Calculated properties

crystal & symmetry & system & method & formation enthalpy [eV per atom] \\
\hline
Ca$_{15}$Eu(O$_{2}$)$_{16}$ & #139 & - & r2SCAN meta-GGA & -2.07 \\
NaBC & #187 & - & r2SCAN meta-GGA & -0.11 \\
Ba$_{5}$MgSc$_{2}$Mo$_{2}$O$_{15}$ & #166 & - & HSE06 hybrid DFT & -2.89 \\
Li2H4TeO6 & C2/m & - & r²SCAN+rVV10 & -1.36 \\
orthorhombic BaNi$_{2}$P$_{4}$ & - & - & r2SCAN meta-GGA & -0.76 \\
Ti$_{3}$SnO$_{8}$ & #51 & - & r²SCAN+U & -2.93 \\
GaZr$_{2}$AsS$_{2}$ & #115 & - & r2SCAN meta-GGA & -1.39 \\
CsNa$_{2}$TaP$_{8}$ & #126 & - & r²SCAN+rVV10 & -0.41 \\
BaAc$_{7}$Sb$_{5}$Te$_{2}$Se & #123 & - & r²SCAN+rVV10 & -1.69 \\
AgSbO$_{2}$(OH)$_{2}$ & #12 & - & rev-vdW-DF2 & -1.00 \\
CsHf$_{11}$Bi$_{3}$ & #164 & - & r²SCAN+rVV10 & -0.07 \\
Nb6Tc7Al & R-3 & - & r2SCAN meta-GGA & -0.44 \\
Ba$_{2}$SrMgTa$_{2}$O$_{9}$ & #164 & - & r2SCAN meta-GGA & -3.31 \\
AcSn$_{3}$ & #194 & - & r2SCAN meta-GGA & -0.48 \\
Ti$_{2}$WReC$_{4}$ & #187 & no spin & r2SCAN meta-GGA & -0.47 \\
Cs$_{3}$TaO$_{3}$(O$_{2}$) & #62 & - & r²SCAN+rVV10 & -2.18 \\
Y$_{2}$SnSb & #166 & - & r2SCAN meta-GGA & -1.01 \\
AlTi$_{8}$Sn$_{7}$F$_{48}$ & #123 & - & r2SCAN meta-GGA & -3.18 \\
CuGaAlO4 & P4122 & - & r²SCAN+U & -2.21 \\
Y7MoSi8O28 & P1 & - & HSEsol & -3.30 \\
Mn$_{2}$Fe$_{2}$Rh$_{5}$Hg$_{3}$ & #123 & - & r2SCAN meta-GGA & -0.14 \\
MgIn$_{4}$Te$_{4}$ & #164 & - & r²SCAN+rVV10 & -0.48 \\
Ni$_{4}$Al$_{3}$Si$_{5}$ & #160 & - & OFR2 & -0.50 \\
Fr$_{2}$HgO$_{2}$ & #139 & - & r²SCAN+rVV10 & -1.13 \\
Zr$_{12}$Pb$_{5}$C$_{8}$ & #194 & - & r2SCAN meta-GGA & -0.84 \\
NaSr3BiSe2 & C2 & - & r2SCAN meta-GGA & -1.60 \\
BaB$_{2}$S & #123 & - & r²SCAN+rVV10 & -1.24 \\
Hf16Ti6IrAsO48 & Cmmm & - & r2SCAN meta-GGA & -3.39 \\
Pd3Au3Zn2Ga2Al2 & P-3m1 & - & revTPSS & -0.47 \\
YRh$_{3}$O$_{6}$ & #19 & - & r2SCAN meta-GGA & -1.67 \\
AlTi$_{15}$O$_{32}$ & #65 & - & r2SCAN meta-GGA & -3.27 \\
CdZn$_{3}$O$_{4}$ & #4 & - & r²SCAN+rVV10 & -1.54 \\